Computed values

crystal & symmetry & functional & magnetization M [μ_B/atom] \\
\hline
KMnOBr2 & P4/mbm & r2SCAN+rVV10 & 0.0 \\
Ca2HgAs2 & Cmc21 & r2SCAN+rVV10 & 0.0 \\
K2AgNbO4 & Amm2 & DFT (r2SCAN) & 0.0 \\
BaPt2Cd4 & P42/mnm & DFT (r2SCAN) & 0.0 \\